Calculated properties

| Formula | Symmetry | System | Theory | Remark | Result |
|---|---|---|---|---|---|
| dissociation of adsorbed HCO into adsorbed CH and O on Al(CH₃)-precovered Al/Co-terminated CoAl(110) (3.3 Al(CH₃)/nm²) | - | 0.91 nm² cell | harmonic transition-state theory on rev-vdW-DF2 | this method missed its lab check on clean surfaces' barriers; the program warned about an electronic state | log10(kf/s⁻¹) at 200 °C 7.7; log10(kf/s⁻¹) at 300 °C 8.6; log10(kf/s⁻¹) at 400 °C 9.3; log10 of the backward rate constant in site⁻¹ s⁻¹ at 300 °C and unit coverages 1.8 |
| α-cristobalite SiO2(101) with 4.9 single silanols per nm² | - | gain peak (mostly the antisymmetric deformation of CH3 bonded to Si) in the infrared difference spectrum (after less before, reacting groups only, field normal to the surface, 20 cm-1 line width) of the step O-H* + SiMe3(NEt2) → O-SiMe2(NEt2)* + CH4, 1.6 nm² cell | r²SCAN+rVV10 | such values missed their lab check in r2SCAN+rVV10; the product may have lower forms | band position (harmonic approximation) 1449 cm-1 |
| SiH₂Cl₂* → SiH₂Cl* + Cl* reaction on CO-precovered (6.2 CO/nm²) RuSi(110) of CsCl type with Ru/Si termination | - | 0.97 nm² cell | rev-vdW-DF2 | - | Si-Cl bond length in the transition state (breaking bond) 2.45 Å; magnitude of the imaginary vibrational wavenumber at the saddle point, slab kept rigid 139 cm-1; net atomic Bader charges summed over the adsorbate in the transition state -0.26 e; ZPE difference between transition state and initial state -0.01 eV |
| dissociation of adsorbed N₂O to adsorbed N₂ and O on Mo(110) with 2.3 preadsorbed acetylacetonate ligands per nm² | - | 1.75 nm² cell, acac: acetylacetonate | harmonic transition-state theory on rev-vdW-DF2 | this method missed its lab check on clean surfaces' barriers; the layer has a lower arrangement that the search missed; the layer rearranges into a higher form than its reference, and a lower one may exist | log₁₀ of the reaction probability per gas-surface collision at 300 °C, without blocking by the layer 0.0 |
| reaction Ru(dmbd)(CO)3* → Ru(CH3C(CH2)C(CH2)CH2)(CO)3* + H* on Ru(10-15) precovered with 11.8 H per nm² | - | 1.69 nm² cell, dmbd: 2,3-dimethylbutadiene | RPBE//rev-vdW-DF2 | an adsorbed state may be short-lived; it may split as it lands; the reactant is unbound in this method, so this means little | activation energy from the adsorbed reactant 1.86 eV |
| aminated monoclinic HfO₂(001) (bridging NH₂: 3.8 nm⁻², bridging OH: 3.8 nm⁻²) | - | surface Hf atom (bonded to 5 O and N, and to Cl of the adsorbate; 1.3 Å below the adsorbate-free surface's top heavy atom; one of 2 alike) beside intact adsorbed HfCl4, coverage 0.95 per nm² | HSE06 ΔSCF on r²SCAN+rVV10 geometries | its lab check passed, but had no case like this; the surface is metastable, as it has a lower form; less sure for a transition metal in a compound | hafnium 4f7/2 core-electron binding energy shift (ΔCEBE) from the same level in the substrate -0.24 eV |
| SiH₃CH₃ adsorbate on the Si-terminated (011) surface of PtSi (axis setting b < a < c) precovered with 7.6 F atoms per nm² | - | 1.58 nm² cell | rev-vdW-DF2 | the surface itself rearranges; the layer rearranges into a lower form than its reference; it may split as it lands; the layer has a lower arrangement that the search missed; may include a further rebuilding of the surface | q_ads (Bader) 0.23 e; Δφ on adsorption -0.66 eV; ω_max of the adsorbate (harmonic) 3066 cm-1 |
| clean monoclinic ZrO₂(1̄11) surface | - | surface Zr atom (bonded to 6 O, and to Cl of the adsorbate; 1.1 Å below the adsorbate-free surface's top heavy atom; one of 2 alike) beside intact adsorbed SiHCl3, coverage 0.75 per nm² | HSE06 ΔSCF on r²SCAN+rVV10 geometries | its lab check passed, but had no case like this; its calibration, in a metal, may not carry over; at best metastable, as a reacted form is lower; less sure for a transition metal in a compound | Zr 3d5/2 binding energy (referenced to the vacuum level of the adsorbate-free surface, calibrated to one measured line) 186.88 eV |
| gas-phase oxidative addition of N₂H₄ to NiCl₂ to form Ni(NH₂)₂Cl₂ | - | - | ωB97M-V//ωB97X-D3(BJ) (ωB97X-V for some structures) | this method missed its lab check on transition metals' reaction enthalpies; spin-contaminated; a species has a lower, rearranged form; the path may end in a higher isomer of the product | ΔH_rxn at 298 K 52.2 kJ mol⁻¹; Gibbs free energy of reaction at 100 °C and 1 bar 113.1 kJ mol⁻¹; Gibbs free energy of reaction at 200 °C and 1 bar 128.5 kJ mol⁻¹; Gibbs free energy of reaction at 300 °C and 1 bar 143.3 kJ mol⁻¹; Gibbs free energy of reaction at 400 °C and 1 bar 157.6 kJ mol⁻¹ |
| adsorbate-free Cu (111) facet | - | Mo atom (bonded to 4 N) of intact adsorbed Mo(NtBu)2(NMe2)2, coverage 0.67 per nm² | r²SCAN on r²SCAN+rVV10 geometries | - | Mo Bader charge (ground state) 2.06 e; Bader charge on core-ionised Mo, counting the hole's positive charge 1.60 e; change in adsorbate Bader electron population from the ground state to the core-hole state (overestimates electron transfer) 1.02 |
| rutile titanium(IV) oxide | P4₂/mnm | Mn substitutional on Ti (MnTi), net spin 4 μB at charge -1 and 5 μB at charge -2 | HISS | depends on the cell's size; the host also self-traps holes; such values missed their lab check | emission FWHM at 0 K for hole capture in charge state -2 0.65 eV |
| splitting of surface-bound SiH₂Cl₂ into adsorbed SiH₂Cl and one chlorine adatom on the silicon-terminated (110) face of Mo₃Si precovered with 5.9 iodine atoms per square nanometer | - | 1.35 nm² cell | rev-vdW-DF2 | this method missed its lab check on clean surfaces' barriers; the saddle has no imaginary mode on a rigid slab; the layer rearranges into a higher form than its reference, and a lower one may exist; DFT didn't follow the whole path; it binds differently on the clean surface | difference in gas-referenced transition-state energy between the covered and clean surfaces (covered − clean) 2.84 eV |
| fluorinated (0001)-oriented alpha-phase Al₂O₃, fluorine areal density 15.3×10¹⁴ cm⁻² | - | reaction Al* + 3 F* + 3 CH3SH(g) → Al vacancy + Al(SCH3)3(g) + 3 HF(g) at a top Al atom (originally bonded to 3 O and 3 F), 1.37 nm² cell | rev-vdW-DF2//r²SCAN+rVV10 | r2SCAN+rVV10 missed its lab check on which materials etch | overall reaction energy per removed atom 6.21 eV |
| gas-phase dissociative electron attachment e⁻ + Ru(CO)(tBu-dad) → Ru(CO)⁻ + tBu-dad | - | tBu-dad: 1,4-di-tert-butyl-1,4-diazabutadiene | PBE0-D3(BJ)//ωB97X-D3(BJ) | not checked against measurements; a ground state's spin is unsure | minimum energy thermochemically required for the reaction at 0 K 1.72 eV |
| monoclinic gallium sesquioxide | - | Cl–Li defect pair (ClO–LiGa), charge +1, spin 1, on the Ga site with 4 O at a mean 1.84 Å and the O site with 3 Ga at a mean 1.91 Å, about Cs symmetry, nucleus: Ga with 4 O at 1.82 to 1.89 Å, 1.89 Å from the atom with the most spin, mean of 2 alike | hybrid DFT (HSE06) | - | Voronoi spin population of the atom -0.005 electrons; s-orbital spin population in the atom's PAW sphere -0.004 electrons; p-projected spin magnetization within the atom's PAW sphere -0.009 electrons; integrated d spin density inside the atomic PAW sphere 0.005 electrons |
| solid Sr(C13H25N2)2 (C13H25N2 has SMILES CC(=CC(C)=NC(C)(C)C)[N-]C(C)(C)C) | - | molecular crystal, space group P21/c, 4 formula units per primitive cell | r²SCAN+rVV10//rev-vdW-DF2 | the same calculation in rev-vdW-DF2 missed its lab check on differences between like compounds | electronic sublimation energy (no vibrational corrections) 154.1 kJ mol⁻¹; Δ_subH at 298 K (approximated by static Δ_subE − 2RT) 149.2 kJ mol⁻¹ |
| acid hydrolysis of the W–O bond in the WO₃ cluster model WO₂(OH)-OWO₂OH by aqueous H₃O⁺ | - | 4 further explicit waters, etchant at 1 mol/L, hydrolysis | ωB97M-V/C-PCM//B3LYP-D4 | this method missed its lab check; the change with temperature is unreliable; the vibrations don't confirm a saddle; the metal has fewer neighbors than in many solids, so may react far more easily than its film; the metal may hold too few waters; ωB97M-V's barriers on metals are below measured ones; forms with a further bridge, which can be much lower, were left out | log₁₀(k_TST/s⁻¹) per bond (80 °C, [etchant] = 1 M) 5.3; log₁₀(k_TST/s⁻¹) per bond (160 °C, [etchant] = 1 M) 6.7 |
| reaction Ir(MeCp)(cod)* → Ir(cyclo[CCH2CH2CHCHCH2CH2CH])(MeCp)* + H* on Ir(111) precovered with 3.7 N per nm² | - | 1.61 nm² cell, cod: 1,5-cyclooctadiene | harmonic transition-state theory on rev-vdW-DF2 | this method missed its lab check on clean surfaces' barriers | log10(kf/s⁻¹) at 200 °C 7.9; log10(kf/s⁻¹) at 300 °C 8.8; log10(kf/s⁻¹) at 400 °C 9.5 |
| SiO₂-capped Si₀.₇₅Ge₀.₂₅(110) pseudomorphically strained to silicon | - | added Cl atom (bonded to 1 Si at 2.03 Å; 2.4 Å into the amorphous SiO2 from the interface) at a Si dangling bond (backed by two O and one Si) with added Cl (charge 0; 1.8 Å into the amorphous SiO2 from the interface) in a stack | PBEsol ΔSCF on HSE06 geometries | atoms' shifts narrowly missed their lab check; one small model of the interface | chlorine 2p3/2 core-electron binding energy (ref. Si₀.₇₅Ge₀.₂₅ VBM, single-line experimental calibration) 199.39 eV |
| hydroxylated wurtzite ZnO(0001), with 5.6 bridging OH per nm² | - | band of the O-H stretch of OH bonded to Zn (one mode per cell) at the reacting site after the step O-H* + HfCl4 → O-HfCl3* + HCl, 1.1 nm² cell | rev-vdW-DF2 | the slab has an unscreened polarization field; the product may have lower forms | bond length averaged over the stretching bonds 0.971 Å |
| single oxygen vacancy near the interface between (100)-oriented orthorhombic Hf₀.₅Zr₀.₅O₂ and the amorphous Al₂O₃ beneath it | - | 2.3 Å into the amorphous Al2O3 from interface 1, at a site bonded to 3 Al | TASK | one site in one model; a metastable level in HSE06; a lower structure may be missing; the same calculation in HSE06 missed its lab check | Fermi energy, from the orthorhombic Hf₀.₅Zr₀.₅O₂ VBM, at which charge states +2 and +1 are equally stable 4.11 eV |
| mono-I-terminated Si(100)-(2×1) (one I bonded to each dimer atom) | - | etch step (*Si)2(*SiI)SiI + Br(g) → (*Si)2SiIBr + *SiI• (Br• breaking the Si-Si dimer bond), 1.18 nm² cell | r²SCAN+rVV10 | a ligand bridges two atoms, which the equation doesn't show; includes the strain of a crowded layer | length of the newly formed Si-Br bond in the product 2.33 Å |
| ZrSSe on PtSe₂ with the Se plane at the interface (Se-Zr-S upward), midway between AbC AcB and AbC BaC stacking | - | sites lettered from the bottom, anions in capitals, strained to a common lattice | optB86b-vdW | not checked against measurements; sensitive to the choice of valence shells | stacking energy with respect to AbC AcB 8.84 meV per unit cell; interlayer spacing d (between the facing atomic planes) 3.115 Å |
| amorphous In-Ga-Zn-O (In:Ga:Zn = 2:1:2) | - | Zn atom (bonded to 4 O; 3.04 Å from the defect) at interstitial H (charge -1; as H on metal; nearest metals Zn at 1.6 Å, Ga at 2.9 Å, In at 3.0 Å, Zn at 3.0 Å and In at 3.5 Å) | DFT (r2SCAN) | not checked against measurements; a learned potential made the glass; usually not the lowest form at this charge; without the cell's charged background, about 0.2 eV higher per unit of positive charge; with the core hole its sign may differ | initial-state ΔBE(Zn 1s) vs. the Zn mean in the defect-free film 0.08 eV; Zn 1s binding energy shift without final-state effects, relative to the same atom in the absence of the defect 0.01 eV |